Within r2SCAN meta-GGA, GeSiO4 [I41md] is found to have a V/N of 9 Å^3/atom.
ordered In₀.₆₂₅Al₀.₃₇₅Te [C2] was studied in r2SCAN meta-GGA, where its calculated bandgap equals 0.2 eV.
Within optB88-vdW, the (0 1 0) surface of Cd₂ZnTe₃ [Imm2] (20.2 Å thick) is found to have an ionization energy of 5.2 eV.
Within HSE06 hybrid DFT, the (1 0 0) surface of Cs₃Rb₃Cl₃IBr₂ [Cmm2] (8.7 Å thick) is found to have a calculated minimum direct band gap of 4.668 eV.
Within DFT (PBE), the Zn_{Al} defect (site 4 of 4) in ordered Ga₀.₂Al₀.₈Sb [R3m] (1-in-16 replacement) is found to have a lattice parameter a of 4.397 Å, a c lattice constant of 53.99 Å, a mean dopant-site bond length (CN = 4) of 2.660 Å and a ΔV_atom/V_atom of -0.274 %.
The (101̄0) surface of NiZnSn₂ [P3̄m1] (3.7 Å thick) was studied in DFT-LDA, where its E_vac − E_F equals 4.5 eV.
Within HSE06@PBE, an ultrathin sheet of Hf₂ZrSe₆ [C2/m] (2 ML) is found to have a conduction band minimum below the vacuum level of 4.7 eV.
The (0 0 1) surface of monoclinic lithium carbonate (8.4 Å thick) was studied in r2SCAN meta-GGA, where its conduction band minimum below the vacuum level equals 0.6 eV.
The (101̄0) surface of SiAl₂ [P3̄m1] (22.2 Å thick) was studied in DFT (PBE), where its surface energy σ equals 0.8 J/m².
Within DFT-LDA, the (1 1 0) surface of CsCl-type YIr (14.3 Å thick) is found to have a calculated bandgap of 0.0 eV.
Within GW (G₀W₀@PBE), cubic indium(III) phosphide [F4̄3m] is found to have a calculated bandgap of 0.9 eV. As measured, it has a band gap of 1.35 eV (300 K).
Within PBE+D3(BJ), an ultrathin sheet of YBi₂SbS₆ [Cm] (2 ML) (remark: doubtful) is found to have an ionization energy of 5.6 eV.